[DFT-r2SCAN] NaY(BH4)4 (space group Cmcm): first-order pressure coefficient of the electronic gap = -310 meV/GPa, theoretical derivative of the band gap with respect to ln V = 2.27 eV, theoretical logarithmic volume derivative of the minimum direct bandgap = 2.63 eV, K = 7.3 GPa
[r²SCAN+rVV10] Ca3Bi2Te6 (space group R-3m): average QTAIM charge of Ca = 1.47 e, average QTAIM charge of Bi = 0.83 e, average QTAIM charge of Te = -1.01 e
[r²SCAN+U] BaCoTaO5 (space group C2/c): avg. Bader vol. (Ba) = 23.2 Å³, avg. Bader vol. (Co) = 10.2 Å³, avg. Bader vol. (Ta) = 9.0 Å³, avg. Bader vol. (O) = 14.6 Å³
[DFT-r2SCAN] Mo5CrSi2 (space group P-4m2): plasma frequency = 5.19 eV, RMS Fermi velocity = 5.55 ×10⁵ m/s, ρ_0λ product = 10.3 ×10⁻¹⁶ Ω m², smallest principal plasma frequency = 5.12 eV, maximum plasma frequency = 5.33 eV, ρλ product along the best axis = 9.86 ×10⁻¹⁶ Ω m²
[r²SCAN+rVV10] InGa2Cl7 (space group Pna2_1): effective mass of electrons = 2.90 m₀
[DFT-r2SCAN] NaLaGa4 (space group P-6m2): ΔH_f = -0.5 eV/atom
[DFT-r2SCAN] Sr3CrN3 (space group P6_3/m): real part of the dielectric constant at a wavelength of 633 nm = 7.1, optical dielectric constant (imaginary part, 633 nm) = 3.5
[DFT-HSE06] BiCu3Ni4O12 (space group Im-3): theoretical band gap in one spin channel = 2.37 eV
[DFT-r2SCAN] LaFeAl9 (space group P63/mmc): ρλ along the worst axis = 19.8 ×10⁻¹⁶ Ω m²
[DFT-r2SCAN] NaSeH (space group R3m): theoretical E_g (direct) = 3.18 eV
[r²SCAN+U] Mn2FeMoO6 (space group P1): hole band mass in a direction inclined at 25° to [001] = 2.3 m₀, effective mass of holes at 29° to the b-axis = 3.8 m₀, valence-band hole effective mass at an angle of 36° to the reciprocal axis a* = 10 m₀
[r²SCAN+rVV10] K2TeCl5 (space group Cmcm): plasma frequency = 2.28 eV, RMS Fermi velocity = 9.80 ×10⁵ m/s, ρ_0λ product = 92.7 ×10⁻¹⁶ Ω m², smallest principal plasma frequency = 0.02 eV, maximum plasma frequency = 3.94 eV, ρλ product along the best axis = 30.9 ×10⁻¹⁶ Ω m²